{"compound": "rhombohedral AgTa4Te8", "space_group": "No. 166", "method": "r2SCAN+rVV10", "electrons per atom (filled shells, Te 5p)": 4.2, "band centre from the Fermi level (filled shells, Te 5p) [eV]": -3.54}
{"compound": "rhombohedral CaAu4Zn2Sn", "space_group": "No. 166", "method": "r2SCAN", "electrons per atom (filled shells, Au 5d)": 9.8, "band centre from the Fermi level (filled shells, Au 5d) [eV]": -4.67, "electrons per atom (filled shells, Zn 3d)": 10, "band centre from the Fermi level (filled shells, Zn 3d) [eV]": -7.56, "electrons per atom (filled shells, Sn 5s)": 1.8, "band centre from the Fermi level (filled shells, Sn 5s) [eV]": -6.91}